Simulation summary

When BaFe2Si2 (I4/mmm, No. 139) is calculated with LDA (VWN), the N(E) within ~0.2 eV of EF is 0.766 states/eV per atom.

When the (010) surface plane of InBi (Pmmn, No. 59) (8.5 Å thick layer) is calculated with HISS+SOC, the N(E) within ~0.2 eV of EF is 0.439 states/eV per atom.

We ran PBEsol on BaNi2Si (Pmmn, No. 59) and found that its N(E) within ~0.2 eV of EF is 0.471 states/eV per atom, its isotropic shear modulus μ (Hill approximation) is 24.97 GPa, its aggregate Young's modulus Y (VRH) is 66.91 GPa, its Hill-averaged Poisson ratio is 0.340, its isotropic aggregate VP is 4.104 km/s and its polycrystalline shear wave velocity is 2.021 km/s.

When Ru2NiAl2 (I4mm, No. 107) is calculated with MVS, the N(E) within ~0.2 eV of EF is 1.046 states/eV per atom.

We ran PBEsol on the (010) surface plane of Ag5In2Sn2 (P-1, No. 2) (20.3 Å thick layer) and found that its N(E) within ~0.2 eV of EF is 0.338 states/eV per atom.

We ran HSE06 on the (001) surface plane of ZnSn4 (Ccce, No. 68) (9.8 Å thick layer) (remark: doubtful) and found that its N(E) within ~0.2 eV of EF is 0.326 states/eV per atom.

When a (101)-oriented film of CuGa2Te4 (slab thickness of about 10 Å, indexed in the ordered cell, Te atoms nearest the surface replaced with Se) is calculated with AM05, the N(E) within ~0.2 eV of EF is 0.576 states/eV per atom.

We ran HSE06 on the (110) surface plane of LaYAu4 (P4/mmm, No. 123) (10.6 Å thick layer) and found that its N(E) within ~0.2 eV of EF is 0.397 states/eV per atom.

We ran PBEsol on a (001)-oriented film of Fe4Al3 (~10 Å thick ({100} of the parent cubic lattice), outermost Al replaced by In) and found that its N(E) within ~0.2 eV of EF is 0.737 states/eV per atom, its spin polarization P close to the Fermi level is -29.02 % and its largest local magnetic moment (spin contribution) is 2.312 μB.

We ran LDA on the (101) surface plane of Ni2TlSe2 (I4/mmm, No. 139) (11.0 Å thick layer) and found that its N(E) within ~0.2 eV of EF is 0.886 states/eV per atom.

We ran rMS-RPBEl on CeCuAl (P-62m, No. 189) and found that its N(E) within ~0.2 eV of EF is 1.914 states/eV per atom, its spin polarization P close to the Fermi level is 74.02 % and its largest local magnetic moment (spin contribution) is 0.714 μB.

We ran PBEsol on a (100) film of LaSnO (about 10 Å thick (on the ordered crystal's own axes)) (remark: doubtful) and found that its N(E) within ~0.2 eV of EF is 0.239 states/eV per atom.

When the (100) surface of CaCoMnGe2 (I-4m2) (3.9 Å film) is calculated with GAM, the N(E) within ~0.2 eV of EF is 0.624 states/eV per atom, the spin polarization P close to the Fermi level is -5.36 % and the largest local magnetic moment (spin contribution) is 3.694 μB.

When a (110)-oriented film of RhNiAl2 (thickness of about 12 Å, with substitution of the outermost Al by Ti) is calculated with PBEsol (remark: doubtful), the N(E) within ~0.2 eV of EF is 0.616 states/eV per atom.

We ran HSE06 on the (100) surface of Sc3PdO (I4/mcm) (6.0 Å film) and found that its N(E) within ~0.2 eV of EF is 0.580 states/eV per atom.

We ran TASK on CsPrS2 (R-3m, No. 166) and found that its N(E) within ~0.2 eV of EF is 1.737 states/eV per atom, its mean Fermi speed is 0.366 10⁵ m/s, its spin polarization P close to the Fermi level is 100 % and its largest local magnetic moment (spin contribution) is 1.882 μB.

When EuAgSeF (P4/nmm, No. 129) is calculated with PBEsol, the N(E) within ~0.2 eV of EF is 2.548 states/eV per atom, the spin polarization P close to the Fermi level is 98.74 % and the largest local magnetic moment (spin contribution) is 6.711 μB.

We ran rVV10 on the (101) surface of TaCu (P4/nmm) (10.4 Å film) and found that its N(E) within ~0.2 eV of EF is 0.804 states/eV per atom.

When the (010) surface of ZrTiNbN3 (C2/c) (14.0 Å film) is calculated with HSE12s, the N(E) within ~0.2 eV of EF is 0.328 states/eV per atom.

When the (100) surface plane of Ti2Pt2Pd (P4/mbm, No. 127) (7.3 Å thick layer) is calculated with HSE06, the N(E) within ~0.2 eV of EF is 0.582 states/eV per atom.

We ran r2SCAN on ErCo2Ge2 (I4/mmm, No. 139) and found that its N(E) within ~0.2 eV of EF is 1.450 states/eV per atom, its spin polarization P close to the Fermi level is -71.73 % and its largest local magnetic moment (spin contribution) is 2.602 μB.

When the (100) surface of Y2InSn2 (P4/mbm) (15.4 Å film) is calculated with HISS (remark: doubtful), the N(E) within ~0.2 eV of EF is 0.305 states/eV per atom.

When the (010) surface of VMo2 (P21/m) (10.9 Å film) is calculated with r2SCAN, the N(E) within ~0.2 eV of EF is 0.827 states/eV per atom.

We ran WC on the (100) surface of La3CoBi (I4/mcm) (11.2 Å film) and found that its N(E) within ~0.2 eV of EF is 0.836 states/eV per atom.

When the (10-10) surface plane of Y2Pt4InGa (P-3m1, No. 164) (7.7 Å thick layer) is calculated with PBEsol (remark: doubtful), the N(E) within ~0.2 eV of EF is 0.473 states/eV per atom.

We ran r2SCAN on Sr2Ni2As2N (C2/m, No. 12) and found that its N(E) within ~0.2 eV of EF is 0.575 states/eV per atom.

When a (101) film of Mg2Y3Sc (about 14 Å thick ({301} on the underlying tetragonal axes), with Ca for the outermost Mg) is calculated with HSE06, the N(E) within ~0.2 eV of EF is 1.131 states/eV per atom.

When Pd4Cu3In2 (C2/m, No. 12) is calculated with PBEsol, the N(E) within ~0.2 eV of EF is 0.372 states/eV per atom, the isotropic shear modulus μ (Hill approximation) is 38.57 GPa, the aggregate Young's modulus Y (VRH) is 107.1 GPa, the Hill-averaged Poisson ratio is 0.388, the isotropic aggregate VP is 4.449 km/s and the polycrystalline shear wave velocity is 1.902 km/s.

We ran r2SCAN+D4 on the (010) surface plane of Ag2GaS3 (Cc, No. 9) (17.9 Å thick layer) and found that its N(E) within ~0.2 eV of EF is 0.630 states/eV per atom.

We ran HSE06 on the (10-11) surface of Ag2Cu2In (R-3m) (5.0 Å film) and found that its N(E) within ~0.2 eV of EF is 0.296 states/eV per atom.

When the (111) surface plane of L12 UIr3 (9.2 Å thick layer) is calculated with r2SCAN, the N(E) within ~0.2 eV of EF is 1.152 states/eV per atom.

When a (001)-oriented film of Ir2Ni (~12 Å thick ({110} of the parent cubic lattice), outermost Ir replaced by Rh) is calculated with PBEsol, the N(E) within ~0.2 eV of EF is 1.485 states/eV per atom.